First-principles data

When the band of the Si-O stretch of O bonded to Hf and Si (mixed with the bend of OH bonded to Hf and Si; one mode per cell) at the reacting site after the step O-HfCl2(OH)* + H2O → O-HfCl(OH)2* + HCl (earlier: HfCl4 binds at O-H and loses Cl as HCl, then H2O replaces the grafted group's Cl with OH, releasing HCl) on α-cristobalite SiO₂(101) surface with 4.9 single silanol groups per nm² (1.6 nm² per periodic cell) is calculated with r2SCAN+rVV10 (remark: the product may have lower forms), the average length of the stretching bonds is 1.615 Å, the bond-parallel Cartesian force constant k∥ between the two bonded atoms is 25.1 eV/Å² and the contrib. of named motion to band is 32 %.
When the band of the Si-O stretch of O bonded to three Mo and Si (mixed with the symmetric Mo-O stretch of O bonded to three Mo and Si; one mode per cell) at the reacting site after the step SiMe3(NMe2) → SiMe3* + NMe2* on O-covered Mo(110) (2×1, 0.5 ML, threefold hollows) (1.1 nm² per periodic cell) is calculated with DFT (PBEsol) (remark: the product may have lower forms), the average length of the stretching bonds is 1.727 Å.
When the band of the N-C stretch of CH2 bonded to C and N (mixed with the C-C stretch of CH3 bonded to C; wag of NH2 bonded to Hf and Si; the lower in wavenumber of 2 such; one mode per cell) at the reacting site after the step N-H* + Hf(NEtMe)4 → N-Hf(NEtMe)3* + HNEtMe on NH₂/H-terminated Si(100)-(2×1) (one of each per dimer, all NH₂ on the same side of the dimer row) (1.2 nm² per periodic cell) is calculated with rev-vdW-DF2 (remark: the product may have lower forms), the average length of the stretching bonds is 1.460 Å.
We ran rev-vdW-DF2 on the band of the symmetric N-C stretch of CH3 bonded to N (one mode per cell) at the reacting site after the step SiMe3* → SiMe2* + Me* (earlier: SiMe3(NMe2) dissociates at its bond to NMe2) on clean Ir(111) (1.0 nm² per periodic cell) (remark: the product may have lower forms) and found that its average length of the stretching bonds is 1.474 Å.
We ran r2SCAN+rVV10 on the band of the antisymmetric Ru-O stretch of O bonded to C and three Ru (mixed with the skeletal bend at Ru bonded to O and 9 Ru; 2 modes per cell) at the reacting site before the step OMe* → O* + CH3* (earlier: OMe is adsorbed alone) on clean Ru(0001) (1.0 nm² per periodic cell) and found that its average length of the stretching bonds is 2.148 Å, its bond-parallel Cartesian force constant k∥ between the two bonded atoms is 5.2 eV/Å² and its contrib. of named motion to band is 68 %.
When the band of the symmetric N-H stretch of weakly hydrogen-bonded NH2 bonded to Si (one mode per cell) at the reacting site after the step N-H* + HfCl4 → N-HfCl3* + HCl on β-Si₃N₄(101̄0) covered with NH₂ (4.5 nm⁻²) and NH (4.5 nm⁻²) (1.3 nm² per periodic cell) is calculated with r2SCAN+rVV10 (remark: the product may have lower forms), the average length of the stretching bonds is 1.018 Å, the bond-parallel Cartesian force constant k∥ between the two bonded atoms is 39.5 eV/Å² and the H···N hydrogen-bond length is 2.21 Å.
We ran r2SCAN+rVV10 on the band of the W-O stretch of O bonded to three Hf and W (mixed with the symmetric Hf-O stretch of O bonded to three Hf and W; one mode per cell) at the reacting site after the step O-H* + WF6 → O-WF5* + HF on hydroxylated monoclinic HfO2(-111), with 2.3 terminal OH and 2.3 bridging OH per nm² (1.3 nm² cell) (remark: other bonds also changed, which the equation doesn't show; the product may have lower forms) and found that its average length of the stretching bonds is 1.986 Å, its bond-parallel Cartesian force constant k∥ between the two bonded atoms is 11.3 eV/Å² and its contrib. of named motion to band is 61 %.
When the band of the antisymmetric N-H stretch of hydrogen-bonded NH2 bonded to Ga (one mode per cell) at the reacting site after the step N-H* + SiMe3(NMe2) → N-SiMe3* + HNMe2 on GaN(101̄0) passivated with one NH₂ group on every outermost Ga and one H atom on every outermost N (1.0 nm² per periodic cell) is calculated with rev-vdW-DF2 (remark: the product may have lower forms), the average length of the stretching bonds is 1.023 Å.